DFT results

Zr<sub>3</sub>STe<sub>5</sub> in #156 by BEEF-vdW → E<sub>form</sub> -0.99 eV atom⁻¹
ScAu<sub>5</sub> in #189 by HISS → bulk modulus B<sub>0</sub> 136 GPa
Ta<sub>3</sub>ZrTi<sub>2</sub>N<sub>6</sub> in #123 by GGA-PBEsol → density of states within about 0.4 eV of the Fermi energy 0.422 states/eV per atom
HfAu4Zn in P-1 by HSE03 → calculated band gap 0.00 eV
Ti3Ni2Ga in P4/mmm by PET-OMat-S (machine-learned potential) (remark: without LO-TO splitting) → maximum zone-center phonon frequency (no LO-TO splitting) 264 1/cm
SnGePb in #156 by LDA → lowest zone-center optical phonon frequency (negative if imaginary) 17.29 1/cm
nisbite (nickel diantimonide) by GGA-PBEsol → electrical resistivity at 300 K 12.6 μΩ-cm
HfTaC<sub>2</sub> in #59 by r²SCAN → calculated band gap 0.00 eV
NbMo<sub>2</sub>AlC<sub>2</sub> in #194 by SevenNet-0 (machine-learned potential) → elastic stiffness c44 61.03 GPa, VRH Poisson's ratio 0.354, polycrystalline longitudinal elastic wave velocity v<sub>l</sub> 6.052 km s⁻¹, polycrystalline shear wave velocity 2.879 km s⁻¹, θ<sub>D</sub> from the mean sound velocity 413.5 K
Mo2RhAl9 in P312 by GGA-PBEsol → elastic stiffness c33 264.1 GPa, elastic stiffness c44 91.15 GPa, VRH Poisson's ratio 0.265, polycrystalline longitudinal elastic wave velocity v<sub>l</sub> 7.000 km s⁻¹, polycrystalline shear wave velocity 3.956 km s⁻¹, θ<sub>D</sub> from the mean sound velocity 532.7 K
Ti<sub>2</sub>Ge in #194, at the lattice parameters of Ti<sub>2</sub>Sn by LDA → magnetization M 0.00 μB/atom
Ti<sub>2</sub>TaMo<sub>3</sub> in #65, -1% strain applied along the [100] axis by r²SCAN → distance from tantalum to the furthest atom in its first coordination sphere 2.766 angstrom, average transverse strain 0.455 %
beryllium telluride (BeTe) in #166 by LDA → calculated minimum direct energy gap 2.567 eV; vs experimental value: BeTe (zinc blende, F-43m): smallest direct gap 4.1 eV (300 K, optical reflection)
RbNa<sub>2</sub>AgO<sub>2</sub> in #58 by r²SCAN → orientationally averaged electronic relative permittivity ε<sub>r</sub>,∞ 3.435, orientationally averaged refractive index in the long-wavelength limit 1.853
B<sub>4</sub>N<sub>3</sub>As in #156, +2.4% isotropic strain within the (0001) plane by HSE06 → calculated band gap 0.00 eV
WPt<sub>5</sub> in #189, at 6 GPa by CHGNet 0.3.0 (machine-learned potential) → V/N 15.3 Å³ per atom
TiTaNb<sub>2</sub> in #216 by RPA@r²SCAN → E<sub>form</sub> 0.05 eV atom⁻¹
Cd<sub>2</sub>Fe<sub>3</sub>Si in #166, +0.8% isotropic strain within the (0001) plane by LDA → magnetization M 0.87 μB/atom
Ti<sub>2</sub>Cr<sub>2</sub>C<sub>3</sub> in #12 by r²SCAN → lattice parameter a 10.12 angstrom, unit-cell parameter b 2.971 angstrom, lattice constant c 5.083 angstrom, mass per unit volume 5.384 g/cm³, nearest-neighbor distance averaged over all atoms 1.986 angstrom, conventional-cell β 107.9 °
Nb<sub>2</sub>TiMo in #225, at the lattice parameters of Nb<sub>2</sub>WMo by GGA-PBEsol → electrical resistivity at 300 K 20.3 μΩ-cm
gallium orthovanadate (GaVO<sub>4</sub>) in #216 by GGA-PBEsol → lowest zone-center optical phonon frequency (negative if imaginary) -49.10 1/cm, orientationally averaged electronic relative permittivity ε<sub>r</sub>,∞ 2.735, orientationally averaged refractive index in the long-wavelength limit 1.654, birefringence Δn (n<sub>e</sub> − n<sub>o</sub>) 0.000
Hf2RhAu3 in P4mm, -0.5% uniaxial strain along [110] by SevenNet-0 (machine-learned potential) → lowest zone-center optical phonon frequency (negative if imaginary) 48.01 1/cm
Ni<sub>3</sub>Zn<sub>3</sub>Ga in #166 by HSE06 (remark: doubtful) → density of states within about 0.2 eV of the Fermi energy 0.264 states/eV per atom
K<sub>3</sub>Ag<sub>2</sub>AuCl<sub>6</sub> in #12 by GGA-PBEsol → Hill-averaged shear modulus G<sub>H</sub> 1.32 GPa, Young's modulus (Voigt–Reuss–Hill average) 3.80 GPa, highest phonon frequency at q = 0 for the cell used in the calculation 347.6 1/cm, ΔE<sub>mix</sub> vs. C2/m KAuCl<sub>2</sub> and C2/m KAgCl<sub>2</sub> -1.036 meV/atom, VRH Poisson's ratio 0.439, polycrystalline longitudinal elastic wave velocity v<sub>l</sub> 2.087 km s⁻¹
InGa<sub>3</sub>Sb<sub>4</sub> in #25 by TASK → calculated band gap 0.48 eV; vs experimental value: Ga0.75In0.25Sb (alloy, F-43m): band gap 0.5 eV (polycrystal, 300 K, electrical and optical)
Cd<sub>3</sub>HgTe<sub>4</sub> in #160, +0.75% strain applied along the [1-100] axis by Stillinger-Weber (force field) → V/N 34.0 Å³ per atom
MgYAu2 in P4/mmm by HSE06 → calculated band gap 0.00 eV
KLi<sub>6</sub>PO<sub>6</sub> in #166 by r²SCAN → conduction-band effective mass 0.52 m_0
VMo5 in Cmmm by r²SCAN → total EPC strength λ 0.283, conduction-electron mean free path at 300 K 15.55 nm
ScRh<sub>2</sub>Pt in #123 by r²SCAN+rVV10 → E<sub>form</sub> -0.83 eV atom⁻¹
Al<sub>2</sub>AsP in #160 by PBEsol+D3 → calculated band gap 1.26 eV
Mg4ZnCd3Hg4 in P-43m by HSE06 → V/N 24.1 Å³ per atom